formula & system & method & remark & Bader charge of that N [e] \\
\hline
N_O defect in amorphous InGaZnO₄ with a low mass density of 5.53 g cm⁻³ & defect with q = 0, N coordination: 2 × Zn (1.85, 1.88 Å) + 1 × In (2.14 Å) & DFT (r2SCAN) & a learned potential made the glass & -1.11 \\
O-site N dopant in amorphous InGaZnO (In/Ga/Zn = 3/1/1) & q = 0, d(N–Ga) = 1.91 Å, d(N–In) = 2.10, 2.22 Å & DFT (r2SCAN) & a learned potential made the glass & -1.08 \\